{"formula": "amorphous Al2O3 on amorphous SiO2", "case": "interstitial H (charge -1; 3.8 Å into the amorphous SiO2 from the interface; nearest its centre are H at 0.0 Å, Si at 1.5 Å and O at 2.5 Å) in a stack", "xc": "PBEsol on HSE06 geometries", "remark": "atoms' shifts narrowly missed their lab check; one small model of the interface; atoms move off their sites", "defect-induced initial-state Si 2p core-level shift for one atom 1.5 Å from the defect center [eV]": -1.43, "defect-induced O 1s core-level binding energy shift (initial-state approximation, mean of 2 atoms at 2.5 Å from the defect centre) [eV]": -0.93, "defect-induced initial-state O 1s core-level shift for one atom 2.6 Å from the defect center [eV]": -0.88, "defect-induced initial-state O 1s core-level shift for one atom 2.9 Å from the defect center [eV]": -0.20, "defect-induced initial-state O 1s core-level shift for one atom 3.0 Å from the defect center [eV]": -0.60, "defect-induced initial-state O 1s core-level shift for one atom 3.2 Å from the defect center [eV]": -0.20}